First-principles data

InGe (space group Pm3̄m) by MACE-MPA-0 (machine-learned potential) (remark: doubtful: the cell is unstable against strain in DFT) -> C11 41.97 GPa, C12 51.49 GPa, C44 7.51 GPa